Computed values

Task: estimate the PBE+U linear response result for Co$_{3}$F$_{8}$ (Cmmm, orthorhombic) (transition: Curie).
Answer: θ$_{CW}$ (linear response) -169 K, magnon band width W$_{mag}$ (linear-response method) 61 meV and spin-wave stiffness D from linear response 120 meV Å²

Q: What does r2SCAN linear response give for strontium chromium ruthenium oxide (Sr2CrRuO6) (R-3) (transition: Curie)?
A: The θ$_{CW}$ (linear response) is -849 K and the magnon band width W$_{mag}$ (linear-response method) is 164 meV.

Task: estimate the r2SCAN linear response result for K$_{2}$Mn$_{3}$S$_{4}$ (P2/c, monoclinic) (transition: Néel).
Answer: θ$_{CW}$ (linear response) -1872 K

Q: What does r2SCAN linear response give for Fe3CrO6 (Cm)?
A: The θ$_{CW}$ (linear response) is -1369 K.

Task: estimate the PBE+U linear response result for Fe$_{3}$TiO$_{6}$ (P$\bar{1}$, triclinic) (transition: Néel).
Answer: θ$_{CW}$ (linear response) -582 K, magnon band width W$_{mag}$ (linear-response method) 61 meV and magnon velocity v$_{m}$ calculated by the linear-response method 16.5 km/s

Q: What does r2SCAN linear response give for Tl$_{4}$Cu$_{2}$Fe$_{4}$O$_{9}$ (P$\bar{1}$, triclinic) (transition: Néel)?
A: The θ$_{CW}$ (linear response) is -1310 K, the magnon band width W$_{mag}$ (linear-response method) is 183 meV and the magnon velocity v$_{m}$ calculated by the linear-response method is 44.6 km/s.

Q: What does r2SCAN linear response give for Co$_{4}$S$_{5}$ (I$\bar{4}$, tetragonal) (transition: Néel)?
A: The θ$_{CW}$ (linear response) is -697 K.

Q: What does PBE linear response give for Mn$_{2}$NiAuSb$_{2}$ (P$\bar{4}$m2, tetragonal) (transition: Curie)?
A: The θ$_{CW}$ (linear response) is 451 K and the magnon band width W$_{mag}$ (linear-response method) is 69 meV.

Task: estimate the PBE linear response result for C15 HfFe$_{2}$ (Fd$\bar{3}$m, cubic) (transition: Curie).
Answer: θ$_{CW}$ (linear response) 1189 K and magnon band width W$_{mag}$ (linear-response method) 544 meV

Task: estimate the r2SCAN linear response result for CaMnAs2 (P21/m) (transition: Néel).
Answer: θ$_{CW}$ (linear response) -2766 K

Task: estimate the r2SCAN linear response result for Ba2FeWO6 (P4mm) (transition: Néel).
Answer: θ$_{CW}$ (linear response) -325 K

Q: What does r2SCAN linear response give for Li$_{2}$ZrV$_{2}$O$_{5}$ (C2/c, monoclinic) (transition: Néel)?
A: The θ$_{CW}$ (linear response) is -1134 K.

Q: What does r2SCAN linear response give for Cs$_{2}$CrTiCl$_{6}$ (P2$_{1}$/c, monoclinic) (transition: Curie)?
A: The θ$_{CW}$ (linear response) is -258 K.

Task: estimate the r2SCAN linear response result for K$_{2}$UTcO$_{6}$ (Fm$\bar{3}$m, cubic) (transition: Néel).
Answer: θ$_{CW}$ (linear response) -266 K

Task: estimate the PBE linear response result for Li$_{2}$ReO$_{3}$ (C2/m, monoclinic) (transition: Néel).
Answer: θ$_{CW}$ (linear response) -559 K, magnon band width W$_{mag}$ (linear-response method) 479 meV and magnon velocity v$_{m}$ calculated by the linear-response method 264.6 km/s

Task: estimate the r2SCAN linear response result for Sr$_{2}$Cu$_{2}$CoO$_{2}$S$_{2}$ (I4/mmm, tetragonal).
Answer: θ$_{CW}$ (linear response) -566 K

Task: estimate the PBE linear response result for Ba2FeReO6 (P63mc) (transition: Curie).
Answer: θ$_{CW}$ (linear response) 755 K, magnon band width W$_{mag}$ (linear-response method) 178 meV and spin-wave stiffness D from linear response 685 meV Å²

Task: estimate the r2SCAN linear response result for CaMn2Sb2 (P-3m1).
Answer: θ$_{CW}$ (linear response) -1319 K

Q: What does PBE linear response give for Sr2LaMn2O7 (I4mm) (transition: Curie)?
A: The θ$_{CW}$ (linear response) is 6 K.

Q: What does r2SCAN linear response give for Na2MnSe2 (Ibam) (transition: Néel)?
A: The θ$_{CW}$ (linear response) is -975 K, the magnon band width W$_{mag}$ (linear-response method) is 100 meV and the magnon velocity v$_{m}$ calculated by the linear-response method is 45.4 km/s.

Q: What does r2SCAN linear response give for Li$_{2}$Cu$_{2}$O$_{3}$ (P4/mmm, tetragonal)?
A: The θ$_{CW}$ (linear response) is -199 K.

Task: estimate the r2SCAN linear response result for KMnAs (P4/nmm, tetragonal) (transition: Néel).
Answer: θ$_{CW}$ (linear response) -1818 K, magnon band width W$_{mag}$ (linear-response method) 118 meV and magnon velocity v$_{m}$ calculated by the linear-response method 35.4 km/s

Q: What does r2SCAN linear response give for potassium vanadium trifluoride (P6$_{3}$/mmc, hexagonal) (transition: Néel)?
A: The θ$_{CW}$ (linear response) is -540 K, the magnon band width W$_{mag}$ (linear-response method) is 79 meV and the magnon velocity v$_{m}$ calculated by the linear-response method is 29.6 km/s.
Measurements on KVF3 (cubic perovskite, Pm-3m) find a Curie-Weiss temperature of -220 K (magnetic susceptibility).

Q: What does PBE linear response give for manganese nickel nitride (P4/mmm, tetragonal) (transition: Curie)?
A: The θ$_{CW}$ (linear response) is -657 K.